* amorphous HfO₂ surface at a coverage of 6.7 OH per nm², C atom (in C6H16HfN2; bonded to 3 H and N; one of 2 alike) of the adsorbed product of the step O-H* + O-Hf(NEtMe)3* → (O)2Hf(NEtMe)2* + HNEtMe (earlier: Hf(NEtMe)4 binds at O-H and loses NEtMe as HNEtMe), 0.84 nm⁻² coverage: HSE06 ΔSCF on r2SCAN+rVV10 geometries (remark: its lab check passed, but had no case like this; one small patch, and a learned potential made the glass; the product may have lower forms) BE(C 1s) relative to E_vac of the surface prior to adsorption (single-line experimental calibration) 289.88 eV